Calculated properties

In$_3$Al$_2$N$_3$As$_2$ (Cm, #8), neutral Al-site vacancy (3-fold site), 30-atom cell | OFR2 | DOS near E$_F$ (about ±0.4 eV) 0.285 states/eV per atom
ZrNbAlC (P$\bar{6}$m2, #187), neutral H interstitial, 32-atom cell | r2SCAN+rVV10 | DOS near E$_F$ (about ±0.4 eV) 0.325 states/eV per atom
Ta8Mo (I4/mmm) | DFT (r2SCAN) | DOS near E$_F$ (about ±0.4 eV) 1.205 states/eV per atom
HfTiNi2Cu2Ga2 (P-4m2), neutral Hf-on-Cu antisite, 32-atom cell | HISS | DOS near E$_F$ (about ±0.4 eV) 0.284 states/eV per atom
CaLa$_2$Si$_2$ (P4/mbm, #127) | hybrid DFT (HSE06) | DOS near E$_F$ (about ±0.4 eV) 0.333 states/eV per atom
MgIrP (Pnma, #62) | hybrid DFT (HSE06) | DOS near E$_F$ (about ±0.4 eV) 0.226 states/eV per atom
Sc$_4$BiAs$_2$ (P2$_1$/m, #11), Sb at the Bi position, 1 in 4 | vdW-DF2 | DOS near E$_F$ (about ±0.4 eV) 0.686 states/eV per atom
MnAl (Pm$\bar{3}$m, #221), Pt at the Mn position, 6.25% Pt | r2SCAN+rVV10 | DOS near E$_F$ (about ±0.4 eV) 0.504 states/eV per atom | spin polarization P close to the Fermi level -36.21 % | total magnetic moment per cell 48.28 μ_B | highest spin magnetic moment among all atomic sites 3.417 μ_B
HfZr2S3Te3 (P1), Cl substituting for S (next to 2 Hf and 1 Zr), 1 in 12 | HSE06+D3(BJ) | DOS near E$_F$ (about ±0.4 eV) 0.196 states/eV per atom
Fe$_7$Co (Pmmm, #47) | DFT (r2SCAN) | DOS near E$_F$ (about ±0.4 eV) 0.606 states/eV per atom | spin polarization P close to the Fermi level -54.23 % | highest spin magnetic moment among all atomic sites 2.896 μ_B
AlB2-type ScB2 (P6/mmm), Na substituting for Sc, 1 in 8 | optB88-vdW | DOS near E$_F$ (about ±0.4 eV) 0.250 states/eV per atom
CdBiSb (P1, #1) | DFT (LDA) | DOS near E$_F$ (about ±0.4 eV) 0.397 states/eV per atom